Compound & Space group & System & Theory & Result \\
\hline
Ti$_5$Te$_4$ & I4/m & - & DFT (LDA) & density of states within about 0.2 eV of the Fermi level 1.207 states/eV per atom \\
ordered AuCd$_{0.5}$Zn$_{0.5}$ & P4/mmm & started as P4/mmm & PBEsol+D3(BJ) & calculated band gap 0.0 eV \\